Simulation summary

InGaZnO4 (amorphous), O atom (bonded to 2 In and 1 Zn; to 2 In, 1 Ga and 1 Zn without the defect; 2.57 Å from the defect) at an O vacancy holding one H (charge +1; as H on metal; the missing O was bonded to 1 In, 1 Ga and 2 Zn; nearest metals Ga at 1.9 Å, Zn at 2.3 Å, Zn at 2.4 Å, In at 2.5 Å and Zn at 3.2 Å); LAK on r2SCAN geometries (remark: such values missed their lab check; a learned potential made the glass); ¹⁷O quadrupolar coupling constant C_Q 3.30 MHz
amorphous 4:2:3 indium-gallium-zinc oxide, O atom (bonded to 4 In; 3.99 Å from the defect) at an O vacancy holding one H (charge +1; as H on metal; the missing O was bonded to 3 In and 1 Zn; nearest metals In at 2.1 Å, In at 2.3 Å, Zn at 2.3 Å, In at 2.4 Å and Zn at 3.2 Å); r2SCAN (remark: such values missed their lab check; a learned potential made the glass); ¹⁷O quadrupolar coupling constant C_Q -3.33 MHz; quadrupolar asymmetry parameter ηQ 0.31